Task: estimate the RPBE//rev-vdW-DF2 result for the reaction cyclo[C(CH2CH3)(SiH)CHCHCHCH]* → cyclo[C(CH2CH3)(Si)CHCHCHCH]* + H* on Ni-terminated δ-Ni2Si(100) (axes b < a < c).
Answer: activation energy from the adsorbed reactant 0.02 eV

Q: What does r2SCAN+rVV10//rev-vdW-DF2 give for (CH3)3CNH2(ads) → CH3C(CH2)(CH3)NH2(ads) + H(ads) on the Ni(111) surface (remark: the same calculation in rev-vdW-DF2 missed its lab check)?
A: The activation energy from the adsorbed reactant is 0.80 eV and the apparent activation energy relative to the gas-phase reactant is -0.57 eV.

Q: What does r2SCAN+rVV10//rev-vdW-DF2 give for the reaction Al(CH3CH(CH2)CH3)2(CH2CHCH2)* → Al(CH3CH(CH2)CH3)(CH2CHCH2)* + CH3CH(CH2)CH3* on Al/Co-terminated CoAl(110) (remark: the same calculation in rev-vdW-DF2 missed its lab check; a bond is so stretched that an adsorbate may be little more than its pieces; the program warned about an electronic state; the slab's lower magnetic state isn't used)?
A: The activation energy from the adsorbed reactant is 0.24 eV.

Q: What does rev-vdW-DF2 give for CH2* -> CH* + H* on γ-TiAl(110) with Al termination (remark: this method missed its lab check)?
A: The activation energy from the adsorbed reactant is 0.46 eV.

Q: What does optB88-vdW//rev-vdW-DF2 give for cleavage of C2H6* into 2 CH3* on Si-terminated MoSi2(112) in its tetragonal phase (remark: the same calculation in rev-vdW-DF2 missed its lab check)?
A: The activation energy from the adsorbed reactant is 2.15 eV and the apparent activation energy relative to the gas-phase reactant is 1.86 eV.

Q: What does rev-vdW-DF2 give for the reaction MoO(OH)Cl2* → MoO2Cl2* + H* on Mo(321) (remark: this method missed its lab check)?
A: The activation energy from the adsorbed reactant is 0.76 eV.

Q: What does optB88-vdW//rev-vdW-DF2 give for the reaction cyclo[CH(Si)CHCHCHCH]* → (Cp)* + Si* on Si-terminated IrSi(011) (axes b < a < c) (remark: the same calculation in rev-vdW-DF2 missed its lab check)?
A: The activation energy from the adsorbed reactant is 0.61 eV.

Task: estimate the rev-vdW-DF2 result for Al(CH3)* → Al* + CH3* on Co(0001) (remark: this method missed its lab check).
Answer: activation energy from the adsorbed reactant 1.19 eV